Calculated properties

We ran TASK on r2SCAN+rVV10 geometries on a shorted capacitor of polar (Pca21) Hf0.5Zr0.5O2 (001) between Mo(110) electrodes (8 cation planes thick, ordered alloy, bcc Mo strained to fit the film, abrupt single-domain model, polarization counted from cubic fluorite, with 1/2 N added for each outermost cation at its top interface, polarized toward the top interface) (remark: the same calculation in HSE06 missed its lab check) and found that its φBn at the interface where P points from the electrode into the film is 1.96 eV, its Φn (P pointing toward the interface) is 1.90 eV, its hole Schottky barrier height with polarization pointing away from the interface is 3.39 eV and its hole Schottky barrier height with polarization pointing toward the interface is 3.45 eV. When a shorted capacitor of polar (Pca21) Hf0.5Zr0.5O2 (001) between Zr-ended ZrB2(0001) electrodes (8 cation planes thick, ordered alloy, AlB2-type ZrB2 strained to fit the film, abrupt single-domain model, polarization counted from cubic fluorite) is calculated with LDA on r2SCAN+rVV10 geometries (remark: the same calculation in HSE06 missed its lab check; the film became distorted at an interface), the φBn at the interface where P points from the electrode into the film is 0.71 eV, the Φn (P pointing toward the interface) is 0.41 eV, the hole Schottky barrier height with polarization pointing away from the interface is 3.26 eV and the hole Schottky barrier height with polarization pointing toward the interface is 3.57 eV. We ran HSE06 band edges on the r2SCAN+rVV10 line-up on a short-circuited W(110)/Hf0.5Zr0.5O2(001)/W(110) capacitor with a polar Pca2_1 film (8 cation planes thick, ordered alloy, bcc W strained to fit the film, abrupt single-domain model, polarization counted from cubic fluorite, with Nb in place of all the outermost cations and 1/2 O added for each outermost cation at its top interface, polarized away from the top interface) (remark: this method missed its lab check) and found that its φBn at the interface where P points from the electrode into the film is 2.14 eV, its Φn (P pointing toward the interface) is 2.35 eV, its hole Schottky barrier height with polarization pointing away from the interface is 3.64 eV and its hole Schottky barrier height with polarization pointing toward the interface is 3.44 eV. We ran HSE06 band edges on the r2SCAN+rVV10 line-up on a short-circuited V(110)/HfO2(001)/V(110) capacitor with a polar Pca2_1 film (t = 8 cation planes, V (bcc) strained to film, abrupt, single-domain, P relative to Fm-3m fluorite) (remark: this method missed its lab check) and found that its φBn at the interface where P points from the electrode into the film is 1.79 eV, its Φn (P pointing toward the interface) is 1.41 eV, its hole Schottky barrier height with polarization pointing away from the interface is 4.33 eV and its hole Schottky barrier height with polarization pointing toward the interface is 4.71 eV.